Calculated properties

* GaCo4Fe3 (P4/mmm, tetragonal): r2SCAN (remark: doubtful: it includes the strain energy of another functional's geometry) enthalpy of formation -0.25 eV atom⁻¹
* Ni2Ag7 (I4/mmm, tetragonal): r2SCAN enthalpy of formation 0.15 eV atom⁻¹
* CdHgTe2 (R3m, rhombohedral): PET-OMat-S (machine-learned potential) enthalpy of formation -0.31 eV atom⁻¹
* Ag2CuSn3 (R-3c, rhombohedral): MS2 (remark: doubtful: it includes the strain energy of another functional's geometry) enthalpy of formation -0.01 eV atom⁻¹
* Sr6In2O (Fm-3m): r2SCAN enthalpy of formation -0.90 eV atom⁻¹
* HfTa2C (Cmcm): BEEF-vdW (remark: doubtful: it includes the strain energy of another functional's geometry) enthalpy of formation -0.30 eV atom⁻¹
* CaCu2Al (P63/mmc): r2SCAN enthalpy of formation -0.28 eV atom⁻¹
* CsAsCl6 (R-3m, rhombohedral): PBEsol enthalpy of formation -0.94 eV atom⁻¹
* Bi2RuZr3Hf3 (P-62m, hexagonal): TPSS (remark: doubtful: it includes the strain energy of another functional's geometry) enthalpy of formation -0.38 eV atom⁻¹
* Zn2Au2LaIn (C2/m, monoclinic): LDA enthalpy of formation -0.48 eV atom⁻¹
* Ba4BiI5 (Immm): r2SCAN enthalpy of formation -2.00 eV atom⁻¹
* CrHf4N4 (I4/m, tetragonal): BEEF-vdW enthalpy of formation -1.31 eV atom⁻¹
* Sn8Au2Ag3Co (Pm, monoclinic): r2SCAN enthalpy of formation 0.04 eV atom⁻¹
* TiWS2Se2 (P3m1, trigonal): SCAN (remark: doubtful: it includes the strain energy of another functional's geometry) enthalpy of formation -0.87 eV atom⁻¹
* CsIBr (Cm, monoclinic): PBEsol enthalpy of formation -1.33 eV atom⁻¹
* Zr2IrCo (P4/mmm): PET-OMat-S (machine-learned potential) enthalpy of formation -0.58 eV atom⁻¹
* Bi2Te3 (Fdd2): r2SCAN (remark: doubtful: it includes the strain energy of another functional's geometry) enthalpy of formation -0.14 eV atom⁻¹ [expt.: Bi2Te3 (R-3m): formation enthalpy = -78.2 kJ/mol]
* In6N2P3Sb (Pm, monoclinic): r2SCAN enthalpy of formation -0.10 eV atom⁻¹
* PdCuN2 (I-42d, tetragonal): PET-OMat-S (machine-learned potential) enthalpy of formation 0.92 eV atom⁻¹
* Tl5FeY (I4/mmm, tetragonal): MACE-MPA-0 (machine-learned potential) enthalpy of formation 0.05 eV atom⁻¹
* Zr4SiN5 (R-3m, rhombohedral): WC (remark: doubtful: it includes the strain energy of another functional's geometry) enthalpy of formation -1.69 eV atom⁻¹
* Zr4GeC2Se (P-6m2, hexagonal): r²SCAN+rVV10 enthalpy of formation -1.19 eV atom⁻¹
* W2Au (I4/mmm): PBEsol enthalpy of formation 0.38 eV atom⁻¹
* NbTaY2Si2 (P-4m2, tetragonal): MS1 enthalpy of formation -0.58 eV atom⁻¹